DFT results

PBEsol predicts that Na3BaCa2P2Sb (Amm2) (remark: doubtful) has a total (electronic + ionic) dielectric constant of 26.6. r2SCAN+rVV10 predicts that Mn2W (Fd-3m, #227) has a formation energy from the elements of 0.22 eV per atom. PBEsol gives Ge2Si4TaTi2 (C222, #21) a calculated bandgap energy of 0.00 eV. HSE12 gives Cs2SrZnBi2 (P-4m2) a calculated bandgap energy of 0.74 eV. r2SCAN+D3(BJ) predicts that SrIn2Se4 (I422) has a hole eff. mass (directional harmonic avg.) of 0.726 m_e. TASK gives GeS5SeSn2 (P3m1, #156) an average electron effective mass of 0.55 m_e. HSE06 gives Cl6IrLiTl2 (I4/m, #87) (remark: doubtful) an average electron effective mass of 0.76 m_e. mTASK predicts that Al5As4InP2 (P3m1, #156) has a calculated direct band gap of 3.186 eV. r2SCAN gives CuNb6Ni2Pt3 (C2/m, #12) (under an applied pressure of 5 GPa) a lowest zone-center optical phonon frequency (negative if imaginary) of 89.64 cm^-1. PBEsol predicts that BaSrZn2SiGa (P3m1) (remark: doubtful: the average over energy may be far from the value at the Fermi level itself, and can even change the other way) has a density of electronic states g(E) within roughly 0.2 eV on either side of the Fermi level of 0.600 states/eV per atom. AM05 gives CPbSi6 (P3m1, #156) a density of electronic states g(E) within roughly 0.2 eV on either side of the Fermi level of 0.231 states/eV per atom. PBEsol predicts that BIn2N2P (Imm2, #44) has a lowest zone-center optical phonon frequency (negative if imaginary) of 106.6 cm^-1. LDA predicts that CGe3Si2 (P3m1, #156) (ε_biax = +1% in the (10-10) plane) (remark: without LO-TO splitting) has a top zone-centre optical mode of 748 cm^-1. RS-DDH gives IO2F (Cc) a calculated bandgap energy of 4.32 eV. HSE06 gives Ba2O8Sn3 (C2/m, #12) (+1.5% (001) biaxial strain, out-of-plane dimension fixed) a calculated direct band gap of 4.253 eV, an energy relative to the unstrained structure of 4.878 meV atom⁻¹ and a mean in-plane normal stress in the tension-positive convention of 3.124 GPa. r2SCAN predicts that BiIrTi6 (Pm-3, #200) (ε_biax = +1.5% in the (001) plane) (remark: without LO-TO splitting) has a top zone-centre optical mode of 314 cm^-1. MACE-MPA-0 (machine-learned potential) predicts that AcLi2NaP2 (P-3m1, #164) (ε_biax = -3% in the (0001) plane) has a mean atomic volume of 19.9 A^3/atom. MACE-MPA-0 (machine-learned potential) predicts that ZrCoZn (Cmcm) (+0.8% uniaxial strain along [001]) has a lowest zone-center optical phonon frequency (negative if imaginary) of 117.5 cm^-1. r2SCAN gives Ag2O2S (Fdd2, #43) an average distance between S and its 2 nearest neighbours of 2.298 Å. r2SCAN gives Pd2ZnAl (P4/mmm) a volumetric mass density of 9.011 g/cc, a mean nearest-neighbor separation of 2.621 Å, a unit-cell parameter a of 3.024 Å, a cell parameter along the c axis of 6.152 Å and a ⟨d_NN⟩ (Zn site, 12-fold coordination) of 2.781 Å. HSE12s predicts that Ru2PtCuAl4 (C222) has a density of electronic states g(E) within roughly 0.2 eV on either side of the Fermi level of 0.429 states/eV per atom. HSE06 predicts that BiLu2O6Sb (R3, #146) has a calculated direct band gap of 4.556 eV. HSE06 predicts that Ti2TaNb3 (Cmmm) has a formation energy from the elements of 0.10 eV per atom. rVV10 gives As3C2Cu (Cmcm, #63) a volumetric mass density of 5.147 g/cc, a mean nearest-neighbor separation of 1.984 Å, a unit-cell parameter a of 3.021 Å, a lattice parameter b of 7.246 Å, a cell parameter along the c axis of 18.41 Å and a mean radius of the first coordination shell around the arsenic site of 1.913 Å. HSE06+BSE gives AlKO4Si (I-4, #82) an E_b (lowest direct exciton) of 1.090 eV and a real part of the complex refractive index at 589 nm with excitonic effects of 1.588. In the lab, AlKO4Si (kaliophilite) shows a refractive index of 1.532 (at 589 nm, single tabulated index). AM05 gives AuBa2 (Cmce, #64) (remark: doubtful: it relaxed to a cell whose proportions differ from the given one's by over 8%; without LO-TO splitting) a top zone-centre optical mode of 106 cm^-1. MACE-MPA-0+D3(BJ) (machine-learned potential) predicts that MgPSbSi (I212121, #24) (in the MgSiPAs lattice) (remark: without LO-TO splitting) has a top zone-centre optical mode of 525 cm^-1. SOGGA predicts that In2N3Sc (P-3m1, #164) (ε_biax = -0.5% in the (0001) plane) has a mean atomic volume of 11.9 A^3/atom. PBEsol gives B20 PtAl (P213) an electron-phonon coupling constant λ of 0.137 and an average distance an electron travels between collisions at 300 K of 17.79 nm. PBEsol gives AsS4Sc4 (I4/m, #87) a bulk resistivity at room temperature of 31.0 uOhm cm. r2SCAN+SOC predicts that CNNb3Ta (Cm, #8) (remark: doubtful: it includes the strain energy of another functional's geometry) has a formation energy from the elements of -0.70 eV per atom. PBEsol+D3(BJ) predicts that O4PbZn2 (Cmmm, #65) has a calculated bandgap energy of 0.00 eV.